Task: estimate the DFT-r2SCAN result for BeCN2 (space group P21/c).
Answer: crystallographic density Dx 2.70 g/cc, decomposition energy (negative if stable) 7 meV/atom and E_coh 5.84 eV/atom

Q: What does DFT-r2SCAN give for FeAlCrO4 (iron aluminum chromium oxide) (space group P4122)?
A: The crystallographic density Dx is 4.71 g/cc, the decomposition energy (negative if stable) is 26 meV/atom and the E_coh is 5.74 eV/atom.

Q: What does r2SCAN+rVV10 give for CsTa5W10SnSb2 (space group C2/m)?
A: The crystallographic density Dx is 14.22 g/cc, the decomposition energy (negative if stable) is 62 meV/atom, the E_coh is 7.24 eV/atom and the electronic DOS g(EF) is 0.39 per eV per atom.

Task: estimate the r2SCAN+rVV10 result for MoSnBe3Ag6SiTe12 (space group Cm).
Answer: crystallographic density Dx 5.89 g/cc, decomposition energy (negative if stable) 135 meV/atom and E_coh 3.20 eV/atom

Task: estimate the DFT-r2SCAN result for PbSi17O36 (space group I-4).
Answer: crystallographic density Dx 2.55 g/cc, decomposition energy (negative if stable) 36 meV/atom and E_coh 6.29 eV/atom

Q: What does r2SCAN+rVV10 give for BaSiB2O6 (space group R-3)?
A: The crystallographic density Dx is 4.31 g/cc, the decomposition energy (negative if stable) is 94 meV/atom and the E_coh is 6.57 eV/atom.

Q: What does r2SCAN+rVV10 give for K2SH2Se (space group Pm)?
A: The crystallographic density Dx is 2.23 g/cc, the decomposition energy (negative if stable) is 3 meV/atom and the E_coh is 2.92 eV/atom.

Q: What does DFT-r2SCAN give for KLi2VSi4O12 (space group C2)?
A: The crystallographic density Dx is 2.93 g/cc, the decomposition energy (negative if stable) is -16 meV/atom and the E_coh is 5.91 eV/atom.